With r2SCAN meta-GGA, we obtain for a Zn atom (bonded to 4 O and 1 H; to 4 O without the defect; 1.95 Å from the defect) at interstitial H (charge -1; as H on metal; nearest metals In at 1.8 Å, Zn at 2.0 Å, In at 2.8 Å, In at 2.9 Å and Ga at 2.9 Å) in amorphous phase of In-Ga-Zn-O with 2:1:1 cation stoichiometry (remark: not checked against measurements; a learned potential made the glass; usually not the lowest form at this charge; without the cell's charged background, about 0.2 eV higher per unit of positive charge; with the core hole its sign may differ) an initial-state Zn 1s binding-energy shift (relative to its element's mean in the defect-free film) of -0.23 eV and an initial-state Zn 1s binding-energy shift (relative to the same atom without the defect) of -0.28 eV.
Calculations on Al(acetylacetonato)(CH3)2 on a (321)-oriented Mo substrate (acac: acetylacetonate) with detailed balance with unit sticking on rev-vdW-DF2 (remark: this method missed its lab check on binding energies; some starts fell apart, so it may be short-lived) yield a log10 of the desorption rate constant in s⁻¹ (200 °C) of -18.0, a log10 of the desorption rate constant in s⁻¹ (300 °C) of -11.3 and a log10 of the desorption rate constant in s⁻¹ (400 °C) of -6.7.
Calculations on a Ti–O defect pair (Ti_{Hf}–O_{i}) in monoclinic HfO2 (charge -2, on the O site with 3 Hf at 2.04 to 2.14 Å) with r2SCAN meta-GGA (remark: such values missed their lab check, which had only other elements; the frozen core may make Hf's shifts 10 to 20% too large) yield an initial-state Hf 4f binding-energy shift from the perfect crystal (one atom 1.5 Å from the defect's centre) of -0.34 eV, an initial-state Hf 4f binding-energy shift from the perfect crystal (one atom 2.3 Å from the defect's centre) of -0.52 eV, an initial-state Hf 4f binding-energy shift from the perfect crystal (one atom 2.4 Å from the defect's centre) of -0.23 eV and an initial-state Hf 4f binding-energy shift from the perfect crystal (one atom 4.5 Å from the defect's centre) of -0.37 eV.
Calculations on [Cu(C2H7NO)2(H2O)2]²⁺ dissolved in water (octahedral, doublet, ligand bound by 2 alcohol OH and 2 amine N, protonated at coordinated alcohol O ×2; ligand, in any protonation state: ethanolamine) with B3LYP-D4/C-PCM with no outer waters yield a O-H bond length of the most positive H of 0.971 Å, a zero-point energy of 659.2 kJ/mol and a coordination number of Cu of 6.
With r2SCAN meta-GGA, we obtain for ruthenium interstitial in amorphous In2O3 (mean over cells' lowest sites) (remark: not checked against measurements; a learned potential made the glass; charge or spin leaves the guest in some cells; inside a band) a transition level above valence band (0/-1) of 2.67 eV.
With vdW-DF2, we obtain for AlMe2Cl adsorbed on bare β-Mo2N(001) (coverage 0.69 per nm², intact) (remark: the surface is metastable, as it has a lower form) a shortest bond from adsorbate Al to surface Mo of 2.83 Å.
With scalar-relativistic r2SCAN, we obtain for the K–Cd pair (neutral atoms, isolated) (lowest electronic state found) an energy of the next electron configuration found above the lowest (1.8 Å apart) of 0.37 eV, an energy of the next electron configuration found above the lowest (2 Å apart) of 0.21 eV, an energy of the next electron configuration found above the lowest (2.2 Å apart) of 0.07 eV, an energy of the next electron configuration found above the lowest (2.4 Å apart) of 0.07 eV, an energy of the next electron configuration found above the lowest (2.6 Å apart) of 0.22 eV and an energy of the next electron configuration found above the lowest (2.8 Å apart) of 0.37 eV.
Calculations on the perfect screw dislocation in Ge (Fd-3m) (Burgers vector 1/2⟨110⟩, line along ⟨110⟩, core structure: shuffle set, in the middle of a six-membered ring, dipole array with cores 19 Å apart) with HSE06 on r2SCAN geometries (remark: not checked against measurements; the cell has little or no gap, so it may not be converged) yield a line energy (core and elastic parts) of 0.959 eV/Å.
Calculations on the reaction Hf(NMe2)4 → Hf(NMe2)3* + NMe2* (Hf(NMe2)4 = tetrakis(dimethylamido)hafnium) at a full inhibitor layer of thiophene (bound by thiophene → C4H4S*; 2.5 per nm²) on bare Ru(0001) (1.57 nm² cell, gas at 10 Pa) with transition-state theory on rev-vdW-DF2//r2SCAN+rVV10 (remark: not checked against measurements; from a constrained structure, not a true saddle; with estimated vibrations) yield a log10 of the net rate per site in s⁻¹, ignoring competing reactions (150 °C) of -28.5, a log10 of the net rate per site in s⁻¹, ignoring competing reactions (250 °C) of -24.3 and a log10 of the net rate per site in s⁻¹, ignoring competing reactions (350 °C) of -21.5.
With HSE06-D3//r2SCAN+rVV10, we obtain for PH3 adsorbed on dried amorphous SiO2, with strained, exposed Si and 1.4 free OH per nm² (coverage 0.69 per nm², intact) (remark: the same calculation in r2SCAN+rVV10 missed its lab check; one small patch, and a learned potential made the glass; the surface is metastable, as it has a lower form) an adsorption energy (negative if bound) of -0.72 eV.
With rev-vdW-DF2, we obtain for CH2CCH adsorbed on the (10-12) facet of TaSi2 with Si as the terminating layer (remark: this method missed its lab check; the surface itself rearranges) a formation energy (against CH4(g) and H2(g)) of 2.83 eV.
Calculations on the reaction NH3(g) → NH2* + H* (dissociative adsorption; NH2 goes to the Ga atom and H to the N atom) at two bonded surface atoms (bare Ga and bare N) on clean GaN(10-10), with one In atom in the nearest like top site that isn't bonded to the site (1.32 nm² cell) with r2SCAN+rVV10 yield a N-Ga distance at the transition state (a bond that the reaction forms) of 1.99 Å, a H-N distance at the transition state (a bond that the reaction forms) of 1.40 Å, a N-H distance at the transition state (a bond that the reaction breaks) of 1.27 Å and a lower bound on the transition state's imaginary frequency of 1366 cm-1.
Calculations on gaseous SeH with ωB97M-V//PBE0-D3(BJ) yield a ground-state spin multiplicity of 2.
With r2SCAN with spin–orbit coupling, we obtain for Nb (Im-3m) (r2SCAN structure) a product ρλ of resistivity and mean free path (constant mean free path) of 3.97 ×10⁻¹⁶ Ω m².
With ωB97M-V//ωB97X-D3(BJ), we obtain for the gas-phase dissociation IrMeCl → IrMe + Cl (remark: not checked against measurements; a ground state's spin is unsure) a bond dissociation energy at 0 K of 3.36 eV.
Calculations on the gas-phase dissociative ionization e⁻ + GaMe2(NEtMe) → GaMe(NEtMe) + CH3⁺ + 2 e⁻ with B2GP-PLYP-D3(BJ)//ωB97X-D3(BJ) (remark: not checked against measurements) yield a thermochemical threshold energy at 0 K of 13.00 eV.